Computed values

At the hybrid DFT (HSE06) level, Pt on the Ga site in wurtzite GaN (uncharged, 3 unpaired e⁻) shows a nearest-neighbor Pt–N distance (4 N atoms) of 2.09 angstrom and a Pt–N bond-stretching force constant (4 nearest N neighbours) of 6.9 eV/Å².